Within r2SCAN+rVV10 with HSE06 band edges, Fd-3m C(110) on R-3 ZnPtF6(01-12) is found to have a VBO (C relative to ZnPtF6) of 1.02 eV and a CBO (C relative to ZnPtF6) of 2.06 eV.